Calculated properties

- Ag₆Zn₅Al (Cmmm): r2SCAN electronic DOS at the Fermi energy 0.23 per eV per atom
- La5SnSb4 (I4/m): r2SCAN+rVV10 electronic DOS at the Fermi energy 0.49 per eV per atom
- Sr₄P (Pm3̄m): r2SCAN+rVV10 electronic DOS at the Fermi energy 0.61 per eV per atom
- Y₃Mg₂Au₃ (P6₃/mcm): r2SCAN electronic DOS at the Fermi energy 0.66 per eV per atom
- La₅As₄Te (C2/m): r2SCAN+rVV10 electronic DOS at the Fermi energy 0.25 per eV per atom
- ThRuH₃ (Cmcm): r2SCAN electronic DOS at the Fermi energy 0.14 per eV per atom
- Cr5FeIr6 (Immm): r2SCAN electronic DOS at the Fermi energy 0.92 per eV per atom
- YIrGa (Pnma): r2SCAN electronic DOS at the Fermi energy 0.54 per eV per atom
- Ru2SnSi (P4/mmm): r2SCAN electronic DOS at the Fermi energy 0.28 per eV per atom
- La2Pt4Ga3Bi (P-4m2): r2SCAN electronic DOS at the Fermi energy 0.50 per eV per atom
- PdAu3Sn4 (P2/c): r2SCAN electronic DOS at the Fermi energy 0.39 per eV per atom
- Sc₃Hf₄ (P6₃/m): r2SCAN electronic DOS at the Fermi energy 1.06 per eV per atom